Simulation summary

monolayer CuScP$_2$Se$_6$ with a CuInP$_2$S$_6$-type structure (upward-pointing dipole, relaxed from a polar starting structure) was studied in HSE06 on r²SCAN+rVV10 geometries (remark: not checked against measurements; another form is lower than the polar one), where its out-of-plane 2D polarization (positive upward) equals 4.48 pC/m and its electrostatic potential step (vacuum above minus below) equals 0.506 V.